Calculated properties

formula  space group  method  result
K2AgAu  #63  DFT (r2SCAN)  density 5.28 g/cm³; energy above competing phases 6 meV/atom; cohesive energy 2.17 eV/atom; states at Fermi level 0.20 per eV per atom
Cs2AsTe3  #14  r2SCAN+rVV10  density 4.76 g/cm³; energy above competing phases 6 meV/atom; cohesive energy 2.79 eV/atom